| crystal | space group | case | method | remark | result |
|---|---|---|---|---|---|
| LaSc2O4 | I41/amd | Lu substituting for Sc, 1 in 8 | mBEEF | - | DOS within ~0.4 eV of E$_F$ 0.418 states/eV per atom |
| hexagonal Ag1 Si1 Sr1 | P6$_3$/mmc | point defect Ba$_{\mathrm{Sr}}$, substitution level 1/8 | r2SCAN meta-GGA | - | energy of substitution 0.15 eV |
| rhombohedral Ag1 Au1 La1 Pd1 | R3m | - | DFT (PBEsol) | without LO-TO splitting | highest-frequency Γ mode without LO–TO splitting 179 cm^-1 |
| KBaMo6Te6 | P-6 | - | r2SCAN meta-GGA | - | compression modulus 41 GPa |
| orthorhombic Ge2 Pt1 Rh1 | Pmn2$_1$ | - | DFT (PBEsol) | - | E$_{form}$ -0.59 eV/atom |
| germanium selenide | - | point defect Al$_{\mathrm{Ge}}$ in a sheet, 6.25% Al substitution | r2SCAN meta-GGA | doubtful | ionisation energy 4.93 eV |
| orthorhombic Mg4 S1 Te3 | Pmn2$_1$ | point defect As$_{\mathrm{S}}$, substitution level 1/4 | HSE06 hybrid DFT | - | computed widest band gap in the vicinity of the Fermi level 2.030 eV; computed HOMO-LUMO energy gap ΔE$_{HL}$ 1.028 eV; total spin magnetic moment of the cell 1 Bohr magnetons; maximum local spin moment 0.319 Bohr magnetons |
| trigonal Cd3 Mg3 Se4 Te2 | P3m1 | point defect Bi$_{\mathrm{Se}}$ (site 1 of 4), substitution level 1/16 | r2SCAN meta-GGA | - | a 4.387 angstrom; cell parameter along the c axis 21.68 angstrom; ⟨d$_{NN}$⟩ (dopant site, 4-fold coordination) 2.836 angstrom; volumetric strain based on volume per atom 1.149 % |
| Rb2ZnPo2 | Ibam | Ga substituting for Zn, 1 in 6 | SOGGA | doubtful: the moment doesn't fit the electron count, so bands are partly filled on this k-mesh | total spin magnetic moment of the cell 0.889 Bohr magnetons; maximum local spin moment 0.157 Bohr magnetons |
| (110) tetragonal In1 Mg5 Rh4 surface | P4/mmm | 8.8 Å thick film | HISS | - | computed E$_g$ 0.00 eV |
| tetragonal Pt1 Rh9 Ru2 | P4/mmm | point defect v$_{\mathrm{Rh}}^{0}$ (site 4 of 4), 48-atom supercell, elemental reference states | DFT (PBEsol) | - | energy of formation 2.06 eV |
| orthorhombic Ba2 Ir1 O3 | Immm | - | DFT (PBEsol) | without LO-TO splitting | highest-frequency Γ mode without LO–TO splitting 730 cm^-1 |